{"formula": "P6_3mc ZnO with a substitutional Hf_Zn concentration of 8.8×10²⁰ cm⁻³ (2.08% of Zn sites)", "case": "neutral dopants on a regular lattice, r2SCAN cell of the dopant-free crystal, SOC off", "xc": "LAK on r²SCAN geometries", "remark": "not checked against measurements", "valence-band shift ΔE_v relative to the undoped crystal, aligned at the host cores [eV]": -0.011, "band-unfolding weight of the VBM state [%]": 86, "Hf contribution to the valence band maximum [%]": 0.1, "ΔE_C on doping (host-core aligned) [eV]": -0.036, "spectral weight retained by the conduction band edge [%]": 99, "projection of the CBM state onto Hf [%]": 1.2}
{"formula": "amorphous SiO2 with 4.1 OH/nm²", "case": "reaction [C2H3O2]* + AlMe2(OiPr) → Me* + [C2H3O2]AlMe(OiPr) (AlMe2(OiPr) = isopropoxodimethylaluminium) at a full inhibitor layer of acetic acid (bound by AcOH + OH* → C2H3O2* + H2O; 3.4 per nm²), 1.45 nm² supercell", "xc": "ωB97M-V//r²SCAN+rVV10", "remark": "not checked against measurements; an unconfirmed saddle; one patch of a glass that a learned potential made; the slab has a lower form", "energy of the transition state with respect to the separated reactants [eV]": 0.06, "energy barrier with respect to the adsorbed state [eV]": 1.52}
{"formula": "clean Ru(0001) surface", "case": "methoxo(methyl)bis(methylcyclopentadienyl)hafnium adsorbed on a full inhibitor layer of 3-hexyne (bound by hexyne → C6H9* + ½ H2; 3.2 per nm²), less one molecule per cell,, 1.57 nm² supercell", "xc": "transition-state theory on r²SCAN+rVV10", "remark": "not checked against measurements; with estimated vibrations", "log10 of the first-order rate constant for molecular desorption in s⁻¹ at 150 °C": 11.8}
{"formula": "amorphous Ta2O5 with 4.7 OH/nm²", "case": "reaction O-H* + MoOCl4 → O-MoCl4(OH)*, 1.27 nm² supercell", "xc": "ωB97M-V//r²SCAN+rVV10", "remark": "r2SCAN+rVV10 missed its lab check on barriers; includes a surface proton's move; one patch of a glass that a learned potential made; the slab has a lower form", "energy barrier with respect to the adsorbed state [eV]": 1.08}
{"formula": "gas-phase dissociation Nb(NtBu)H → NbH + NtBu", "xc": "B2GP-PLYP-D3(BJ)//ωB97X-D3(BJ)", "remark": "not checked against measurements", "ΔE_diss(0 K) [eV]": 5.74}
{"formula": "the aqueous reaction HF + Si(OH)3(SiH2OH) → SiH3(OH) + SiF(OH)3", "case": "undissociated molecules at 1 mol/L in pure water, no explicit solvent", "xc": "ωB97M-V/SMD//B3LYP-D4", "remark": "checked against only a few measurements; the continuum hydrates HF too weakly", "Gibbs free energy of reaction at 25 °C [kJ/mol]": -173.0, "ΔE_rxn (electronic) [kJ/mol]": -163.9}
{"formula": "wurtzite AlN", "case": "(0001) film at +2% biaxial strain, uniform polarization reversal through the layered hexagonal structure", "xc": "r2SCAN", "spontaneous polarization P_s (half the switched charge along c) [μC/cm²]": 125.4}
{"formula": "gas-phase insertion reaction of GeH2 with GeH4 giving GeH3GeH3", "xc": "transition-state theory with Eckart tunneling on ωB97M-V//ωB97X-D3(BJ)", "remark": "this method missed its lab check on rates; part of the path wasn't followed, so the barrier may be higher; overstated, as the saddle lies below the reactants; may be far slower at low pressure", "common logarithm of the high-pressure limiting rate coefficient in cm³ molecule⁻¹ s⁻¹ at 100 °C": -10.4, "common logarithm of the high-pressure limiting rate coefficient in cm³ molecule⁻¹ s⁻¹ at 200 °C": -10.9, "common logarithm of the high-pressure limiting rate coefficient in cm³ molecule⁻¹ s⁻¹ at 300 °C": -11.2, "common logarithm of the high-pressure limiting rate coefficient in cm³ molecule⁻¹ s⁻¹ at 400 °C": -11.3}
{"formula": "the gas-phase dissociative electron attachment e⁻ + SiHMe(OEt) → SiMe(OEt) + H⁻", "xc": "ωB97M-V//ωB97X-D3(BJ)", "remark": "not checked against measurements", "thermochemical onset at 0 K [eV]": 1.36}
{"formula": "gaseous SnH2Et2", "case": "name: diethyldihydridotin", "xc": "binary-encounter-Bethe (BEB) theory on Hartree-Fock orbitals with an ωB97M-V threshold", "remark": "not checked against measurements", "total ionization cross section at an incident electron energy of 70 eV [Å²]": 15.9, "total ionization cross section at an incident electron energy of 100 eV [Å²]": 15.1, "total ionization cross section at an incident electron energy of 200 eV [Å²]": 11.7, "total ionization cross section at an incident electron energy of 500 eV [Å²]": 6.66, "total ionization cross section at an incident electron energy of 1000 eV [Å²]": 4.00}
{"formula": "trigonally bonded (sp²) a-BN", "case": "one HCl molecule, solute at rest in its lowest-energy site in one amorphous cell, centred 3.07 Å from the nearest atom of the solute-free host, minimum solute–host separation r(H–N) = 1.77 Å", "xc": "r²SCAN+rVV10", "remark": "the glass is a bond-switching model; for the intact gas, which may also react with the glass", "ω_harm of the guest (highest mode, fixed host) [1/cm]": 1940, "harmonic wavenumber ν̃ of the 2nd highest guest mode in a rigid glass matrix [1/cm]": 800, "rigid-host harmonic frequency ω of guest mode 3 (in descending order of frequency) [1/cm]": 760, "4th highest guest harmonic frequency in the frozen-host approximation [1/cm]": 150, "5th highest guest harmonic frequency in the frozen-host approximation [1/cm]": 130, "6th highest guest harmonic frequency in the frozen-host approximation [1/cm]": 60}
{"formula": "bare CoSi2(111), ending in a Si-Co-Si trilayer", "case": "C atom (bonded to H, 2 C and Pt, and to Si of the surface) of intact adsorbed Pt(MeCp)Me3, coverage 0.91 per nm²", "xc": "RPBE ΔSCF on r²SCAN+rVV10 geometries", "remark": "its lab check passed, but had no case like this", "C 1s BE (vs. E_F, one-point calibration to experiment) [eV]": 284.83}
{"formula": "neutral Fe atom interacting with a neutral Ge atom in vacuum", "case": "different orbitals for different spins, lowest state found", "xc": "scalar-relativistic r²SCAN", "number of spin-up minus spin-down electrons with the atoms 0.25 Å apart": 2, "number of spin-up minus spin-down electrons with the atoms 0.3 Å apart": 2, "number of spin-up minus spin-down electrons with the atoms 0.35 Å apart": 0.00, "number of spin-up minus spin-down electrons with the atoms 0.4 Å apart": 0.00, "number of spin-up minus spin-down electrons with the atoms 0.45 Å apart": 0.00, "number of spin-up minus spin-down electrons with the atoms 0.5 Å apart": 0.00}
{"formula": "ordered Hf0.5Zr0.5O2", "sg": "#7", "case": "substitutional Mg impurity at the Hf site, polar orthorhombic phase, Hf and Zr in alternate (001) planes, charge -1, spin 1/2, about C1 symmetry, nucleus: Mg with 6 O at 2.10 to 2.21 Å, part of the defect, 2.11 Å from the atom with the most spin", "xc": "r²SCAN on HSE06 geometries", "²⁵Mg nuclear quadrupole coupling constant [MHz]": 4.88, "Voronoi spin population of the atom [electrons]": -0.005}
{"formula": "single H atom inserted into amorphous TaN", "case": "highest transition state along the easiest infinite diffusion path in a single cell, Ta neighbor distances 1.82/1.83/1.85 Å, no ZPVE", "xc": "PBEsol on rescaled r²SCAN geometries", "remark": "not checked against measurements; for H in metallic glasses such barriers are mostly above the measured ones; a learned potential made the glass", "activation energy for permeation per atom relative to H2 gas [eV]": 0.32, "activation barrier for diffusion [eV]": 0.63}
{"formula": "the gas-phase reaction Ru(iPrCp)2 → Ru(iPrCp) + iPrCp", "xc": "a collision-limit estimate on CCSD(T)//PBE0-D3(BJ)", "remark": "not checked against measurements", "log₁₀ of the upper-bound high-pressure-limit rate coefficient in s⁻¹ at 200 °C": -45.1, "log₁₀ of the upper-bound high-pressure-limit rate coefficient in s⁻¹ at 300 °C": -33.2, "log₁₀ of the upper-bound high-pressure-limit rate coefficient in s⁻¹ at 400 °C": -24.9}
{"formula": "HCl* + O* → OH* + Cl* on the mixed aluminum–nickel-terminated (110) surface of NiAl", "xc": "harmonic transition-state theory on RPBE//rev-vdW-DF2", "log10 of the reverse rate constant in s⁻¹ at 300 °C, per site at unit coverages": 7.8}
{"formula": "neutral Nb atom interacting with a neutral Cs atom in vacuum", "case": "state: lowest found, ratio: interaction energy / unscreened nuclear repulsion energy", "xc": "scalar-relativistic r²SCAN", "remark": "not checked against measurements", "Coulomb screening function at an internuclear distance of 1.4 Å": 0.00257, "Coulomb screening function at an internuclear distance of 1.5 Å": 0.00186, "Coulomb screening function at an internuclear distance of 1.6 Å": 0.00134, "Coulomb screening function at an internuclear distance of 1.8 Å": 0.000668, "Coulomb screening function at an internuclear distance of 2 Å": 0.000312, "Coulomb screening function at an internuclear distance of 2.2 Å": 0.000121}
{"formula": "zinc-blende ZnSe", "sg": "#216", "case": "Mo interstitial defect", "xc": "r2SCAN", "net atomic charge of Mo from Bader analysis, defect charge state +3 [e]": 1.15, "net atomic charge of Mo from Bader analysis, defect charge state +2 [e]": 0.91, "net atomic charge of Mo from Bader analysis, defect charge state +1 [e]": 0.67, "net atomic charge of Mo from Bader analysis, defect charge state 0 [e]": 0.45}
{"formula": "silicon nitride wet-etch step in which water, aided by H3PO4, cleaves the Si-N bond of the model cluster Si(NHSiH3)(NH2)2-NHSiH3 in aqueous solution", "case": "associative attack at 1 molar etchant, with 3 more water molecules included explicitly", "xc": "r²SCAN-D4/SMD//B3LYP-D4", "remark": "this method missed its lab check", "ΔG(separated reactants → adduct Int4) at 25 °C [kJ/mol]": -24.6, "relative Gibbs energy of intermediate 5 (adduct, 25 °C, separated reactants = 0) [kJ/mol]": -33.4, "G_rel of the 6th TS (Si–N bond scission, T = 25 °C, zero at separated reactants) [kJ/mol]": -25.1, "ΔG(separated reactants → product complex) at 25 °C [kJ/mol]": -83.5}
{"formula": "lanthanum disilicide", "sg": "#141", "case": "La vacancy", "xc": "RPBE + dilute-defect thermodynamics with r²SCAN vibrations", "remark": "the same calculation in r2SCAN missed its lab check on diffusion in compounds", "log₁₀ of the thermal-equilibrium defect concentration per lattice site at 400 °C at exact stoichiometry": -5.9, "log₁₀ of the thermal-equilibrium defect concentration per lattice site at 400 °C for an 0.2 at.% La excess": -12.5, "log₁₀ of the thermal-equilibrium defect concentration per lattice site at 400 °C for an 0.2 at.% Si excess": -2.7}
{"formula": "NH2NH* → NH2* + NH* on Mo(110)", "xc": "RPBE//rev-vdW-DF2", "activation energy from the adsorbed reactant [eV]": 0.44}
{"formula": "gaseous tetrakis(dimethylamido)tin (Sn(NMe2)4)", "case": "C atom (bonded to 3 H and N; one of 8 alike), one molecule in free space", "xc": "r²SCAN on r²SCAN+rVV10 geometries", "ground-state Bader charge of C [e]": 0.36, "atoms-in-molecules (AIM) charge on C with the core vacancy present and its charge counted [e]": -0.76}
{"formula": "the gas-phase dissociative electron attachment e⁻ + CFClI → CClI + F⁻", "xc": "B2GP-PLYP-D3(BJ)//ωB97X-D3(BJ)", "remark": "not checked against measurements", "thermochemical onset at 0 K [eV]": 0.92}